Simulation summary

- initially bare hexagonal La2O3(0001) after adsorption of 1.7 HBr per nm², lateral cell area of 1.20 nm²: r2SCAN+rVV10 number of broken back bonds in the cell 0
- amorphous In-Ga mixed oxide with a molar In-to-Ga ratio of 1:5, H atom (neighbours Ga at 1.60 Å (which has 4 O), Ga at 1.94 Å (4 O); nearest O at 2.30 and 2.37 Å) at an O vacancy with one H 4.1 Å away (charge +1; as H on metal; the missing O was bonded to 3 Ga; the metals nearest to the vacant site are Ga at 2.2 Å, Ga at 2.6 Å, Ga at 2.9 Å, Ga at 3.1 Å and Ga at 3.1 Å): LAK on r2SCAN geometries (remark: such values missed their lab check, which had only other elements; a learned potential made the glass) quadrupole coupling C_Q of ²H 0.062 MHz, field-gradient asymmetry η 0.68
- amorphous In-Zn mixed oxide with a molar In-to-Zn ratio of 2:1, O atom (bonded to 3 In; to 3 In and 1 Zn without the defect; 3.07 Å from the defect) at an O vacancy holding two H (charge 0; as two H on metals; the missing O was bonded to 2 In and 2 Zn; nearest metals Zn at 2.1 Å, In at 2.3 Å, In at 2.5 Å, In at 3.0 Å and Zn at 3.3 Å): r2SCAN (remark: such values missed their lab check; a learned potential made the glass; includes a lasting rearrangement of the glass) quadrupole coupling C_Q of ¹⁷O 5.22 MHz, field-gradient asymmetry η 0.43
- SiHI2/IrSi(011) (b < a < c setting, Si-terminated) with 7.6 Si/nm² preadsorbed, simulation cell of 1.57 nm² in the surface plane: rev-vdW-DF2 shortest bond from adsorbate I to surface Si 2.68 Å, shortest bond from adsorbate Si to surface Si 2.38 Å, longest I-Si bond length within the adsorbate 2.83 Å, Si-H bond length within the adsorbate 1.49 Å
- cluster of 2 Sn atoms on a 1L h-BN sheet, lowest-energy isomer identified, without surface reaction: HSE06+D3(BJ)//r2SCAN+rVV10 (remark: the same calculation in r2SCAN+rVV10 missed its lab check) binding energy per atom against isolated adatoms (positive if bound) 0.94 eV, energy to detach one atom as an isolated adatom 1.88 eV, binding energy per atom against free atoms (positive if bound) 1.53 eV
- rutile SnO2 (P42/mnm), Hg on Sn's site, net spin 1 μB at charge +1 and 2 μB at charge 0: HISS (remark: such values missed their lab check) relaxation energy (charge +1, from the geometry of charge 0) 0.92 eV, Huang Rhys factor (charge +1, from the geometry of charge 0) 17, effective phonon energy (charge +1, along the +1/0 configuration coordinate) 47 meV, relaxation energy (charge 0, from the geometry of charge +1) 1.12 eV, Huang Rhys factor (charge 0, from the geometry of charge +1) 22, effective phonon energy (charge 0, along the +1/0 configuration coordinate) 47 meV
- amorphous In-Ga mixed oxide with a molar In-to-Ga ratio of 1:2, O atom (bonded to 2 In and 2 Ga; 3.81 Å from the defect) at interstitial H (charge -1; as a hydroxyl; nearest metals Ga at 2.4 Å, In at 2.8 Å, Ga at 2.9 Å, Ga at 3.1 Å and Ga at 3.4 Å): HSE06 on r2SCAN geometries (remark: such values missed their lab check; a learned potential made the glass; metals trap two of the electrons, and in HSE06 such forms are almost never as stable as charge +1) quadrupole coupling C_Q of ¹⁷O -2.21 MHz
- 3C-silicon carbide (F-43m), Cr substituting for C, q = +1, 3 unpaired spins, Cr relaxed into an interstitial-vacancy-like geometry: r2SCAN + T-matrix (remark: not checked against measurements; the defect's scattering is probably a little low; a charged defect's resonance can depend on the cell's size; leaves out scattering by the defect's spin or reorientation) lowest resonant phonon-scattering frequency (sharp or broad, from the scattering phase shifts) 4.2 THz
- atomic N on the Si/Ti-terminated C54-TiSi2(131) surface, axes a < b < c, 1.4 N atoms/nm², most stable site: RPBE on rescaled rev-vdW-DF2 geometries (remark: the same calculation in rev-vdW-DF2 missed its lab check on pure metals) adsorption energy (N taken from gaseous NH3 minus 3/2 H2, negative if exothermic) -0.38 eV
- gaseous Co(iPr-amd)2⁺, triplet, cation of: bis(N,N'-diisopropylacetamidinato)cobalt: B2GP-PLYP-D3(BJ)//ωB97X-D3(BJ) electronic energy of the quintet relative to the triplet 0.39 eV
- Ru(hfac)2(CO)2 adsorbed on Ru(0001) precovered with 3.8 NH per nm², 1.59 nm² cell, hfac: hexafluoroacetylacetonate: rev-vdW-DF2 longest C-C bond length within the adsorbate 1.54 Å, longest C-F bond length within the adsorbate 1.39 Å
- SiH3CH3* on Si-terminated CoSi2(111) precovered by PF3* at 1.8 nm⁻², simulation cell of 1.12 nm² in the surface plane: RPBE//rev-vdW-DF2 (remark: the same calculation in rev-vdW-DF2 missed its lab check on clean surfaces) adsorption energy (negative if bound) 0.14 eV, change in adsorption energy from the clean surface (positive if weaker) 0.00 eV
- amorphous SiO2 with 4.1 F per nm², etch step (*O)2SiF2 + H2O(g) → (*O)SiF2(OH) + *OH (H2O breaking the Si-O back bond; once the site has reacted with 1 HF), at the Si that starts bonded to F at 1.56, F at 1.57, O at 1.60 and O at 1.60 Å, whose 1.60 Å bond breaks, 1.45 nm² cell: rev-vdW-DF2//r2SCAN+rVV10 (remark: not checked against measurements; one patch of a glass that a learned potential made; one site of one small amorphous model; the surface is metastable, as it has a lower form) adsorption energy before reaction (negative if bound) -0.40 eV, reaction energy (from the separated reactants to the product) -0.39 eV, reaction energy (from the separated reactants to the product, at the best site found) -0.42 eV
- AlN(0001), with OH on three in four of the top Al atoms and H2O on the rest, reacted acetic acid (split into C2H3O2 (on Al) and H (on O)), coverage 1.00 per nm²: r2SCAN on r2SCAN+rVV10 geometries (remark: the slab has an unscreened polarization field; the surface is metastable, as it has a lower form; other products may be lower) shift of the vacuum level by the adsorbate (relative to the adsorbate-free surface) 0.24 eV
- NbC (Fm-3m), Si migration by the vacancy mechanism, on Nb's site, paired with a vacancy of Nb: PBEsol on r2SCAN geometries (remark: the same calculation in r2SCAN missed its lab check; the ideal crystal is unstable in this method) activation energy of diffusion at a fixed vacancy concentration 3.87 eV
- baddeleyite (zirconium oxide), N–Sc defect pair (N(O)–Sc(Zr)), charge -1, spin 1/2, on the O site with 4 Zr at a mean 2.21 Å, about C1 symmetry, nucleus: O with 3 Zr at 2.15 to 2.28 Å and 1 Sc at 2.20 Å, 2.69 Å from the atom with the most spin: r2SCAN on HSE06 geometries (remark: this charge is never the stable one) quadrupole coupling eQVzz/h of ¹⁷O -1.02 MHz, net spin on the atom (in its Voronoi cell) 0.039 electrons
- oxidative reaction between the HO2⁻ ion and the Si–H bond of SiH(SiH3)(OH)–H (a molecular model of silicon) in aqueous medium, 3 extra explicit H2O, [etchant] = 1 M, multistep oxidation pathway: ωB97M-V/SMD//B3LYP-D4 (remark: this method missed its lab check; the change with temperature is unreliable; probably too high, as this functional overestimates saddles with a long O-O bond) Gibbs energy barrier at 80 °C (largest rise from the reactants or any minimum reached first) 62.6 kJ/mol, log10 of the Eyring rate per bond in s⁻¹ (80 °C, 1 mol/L of etchant) 3.6
- rhodium silicide (Pnma), Pd diffusion by exchange with a vacancy, substitutional on the Rh site, paired with a Rh vacancy, b < a < c setting: PBEsol on r2SCAN geometries (remark: not checked against measurements) solute-vacancy binding energy (positive if they attract) 0.23 eV
- extra Ni atom in organosilicate glass (SiCOH) with one methyl group to three Si, in charge state -1, E_F = (E_VBM + E_CBM)/2, averaged over the most favourable site per cell: DD-PBE0 on r2SCAN geometries (remark: not checked against measurements; the glass is a bond-switching model) solution energy (against a free Ni atom) 2.37 eV
- CH3O adsorbed on Mo(321) precovered with 7.2 Cl per nm², 1.11 nm² cell: rev-vdW-DF2 shortest bond from adsorbate O to surface Mo 2.04 Å, C-H bond length within the adsorbate 1.10 Å, C-O bond length within the adsorbate 1.43 Å
- N_O point defect close to the interface of amorphous HfO2 on amorphous InGaZn4O7, d = 5.5 Å from interface 2 into a-HfO2, local coordination 4 × Hf: r2SCAN (remark: one site in one model; includes a wider rearrangement of the stack; not converged with the cell's size; the same calculation in HSE06 missed its lab check) effective correlation energy U (charge +4) 0.07 eV, effective correlation energy U (charge +3) 0.00 eV, effective correlation energy U (charge +2) 0.14 eV, effective correlation energy U (charge +1) 0.03 eV, effective correlation energy U (charge 0) -0.84 eV
- hydroxylated m-HfO2(001) surface at a bridging OH coverage of 7.6 nm⁻², band of the antisymmetric Mo-O stretch of O bonded to two Hf and Mo (mixed with the skeletal bend at Hf bonded to seven O; skeletal bend at Mo bonded to five O; the higher in wavenumber of 2 such; one mode per cell) at the reacting site after the step O-H* + O-MoO2Cl* → (O)2MoO2* + HCl (earlier: MoO2Cl2 binds at O-H and loses Cl as HCl), lateral cell size 1.1 nm²: r2SCAN+rVV10 (remark: the product may have lower forms) mean length of the stretching bonds 1.938 Å, Cartesian force constant between the bond's two atoms (along the bond) 14.0 eV/Å²
- AlCl2 on Al-terminated Ni2Al3(10-11): RPBE//rev-vdW-DF2 (remark: the same calculation in rev-vdW-DF2 missed its lab check) formation energy (against Al(s), HCl(g) and H2(g)) -2.93 eV
- product complex of the gas-phase protolysis Hf(N(CH3)2)4 + (CH3)2NNH2 → Hf(CH3N(CH3)NH)(N(CH3)2)3 + HN(CH3)2, 2S+1 = 1: PBE0-D3(BJ)//ωB97X-D3(BJ) (remark: not checked against measurements) enthalpy at 298 K relative to the separated reactants -78.1 kJ/mol